[DFT (r2SCAN)] Si: silicon with 3 B added and 1 Si removed, in charge state −1, structure 60b70d: E − E_start = 0.09 eV
[PBEsol] MoS2: monolayer MoS2 with 1 Mo and 2 S removed, structure 7a6ffd: E − E_start = -1.01 eV